DFT results

At the hybrid DFT (HSE06) level, Y_Zr in magnesium hafnium zirconium nitride (Mg2HfZrN4) (space group P2/m) (1 in every 4 substituted) shows a computed maximum bandgap in the neighbourhood of the Fermi energy of 2.180 eV and a computed energy gap between occupied and unoccupied states of 0.000 eV.
According to OFR2, a (110) slab of Au-Ag-In compound AuAgIn (space group I4mm) (t_film = 6.7 Å) has an E_vac − E_F of 4.2 eV.
According to optB88-vdW, In2SnBi2 (space group C2/m) (remark: doubtful) has a near-Fermi-level density of states (DOS, window half-width ≈ 0.4 eV) of 0.457 states/eV per atom.
According to vdW-DF-cx, Y2Sc2Ge2N (space group I4/mmm) has a near-Fermi-level density of states (DOS, window half-width ≈ 0.4 eV) of 0.630 states/eV per atom.
At the DFT (r2SCAN) level, neutral Ag_Au (site 1 of 4) in Au-Ag compound Au7Ag3 (space group P-1) (30-atom simulation cell) shows a near-Fermi-level density of states (DOS, window half-width ≈ 0.4 eV) of 0.246 states/eV per atom.
At the DFT (r2SCAN) level, neutral La_Ga (9-fold site) in La-Pt-Ga compound LaPt6Ga4 (space group P-6m2) (33-atom simulation cell) shows a near-Fermi-level density of states (DOS, window half-width ≈ 0.4 eV) of 0.355 states/eV per atom.
At the WC level, a (010) slab of Mg2Cd3STe4 (space group Cm) (t_film = 6.7 Å) shows a computed direct gap E_g,dir of 1.882 eV.
At the DFT (r2SCAN) level, CaSn2Ge2O9 (space group C2) shows a CBM effective mass of 0.34 mₑ.